Calculated properties

When TiW (B<sub>2</sub>) under conditions of tungsten richness 0.2 is calculated with PBE (five facets), the share of {100} facets is 81.8 %, the mean work function is 3.35 eV and the mean surface stress is 0.489 N/m.
We ran PBE surface energies in the Wulff construction on ScRh (B<sub>2</sub>) under conditions of rhodium richness 1 and found that its share of {100} facets is 3.08 % and its share of the leading facets is 50.4 %.
When L1_2-Al<sub>3</sub>Sc (Sc richness = 0.5) is calculated with PBE (five facets), the share of {100} facets is 25.8 %, the share of the leading facets is 50.0 %, the mean work function is 4.06 eV and the mean surface stress is 1.28 N/m.
When ScCo (B<sub>2</sub>) under conditions of cobalt richness 0 is calculated with PBE (five facets), the share of {100} facets is 81.0 %, the mean work function is 3.32 eV and the mean surface stress is 0.171 N/m.
We ran PBE (five facets) on TiC (B<sub>1</sub>) under conditions of carbon richness 1 and found that its share of {100} facets is 100 %, its mean work function is 4.58 eV, its spread of the work function is 0 meV and its mean surface stress is 3.69 N/m.
We ran PBE (five facets) on AuIn2 (C1) at In richness 0.2 and found that its share of {100} facets is 0.000 %, its spread of the work function is 127 meV and its mean surface stress is 0.820 N/m.
When TiRe (B2) at Re richness 0.2 is calculated with PBE (five facets), the share of {100} facets is 91.8 %, the mean work function is 3.38 eV and the mean surface stress is 0.477 N/m.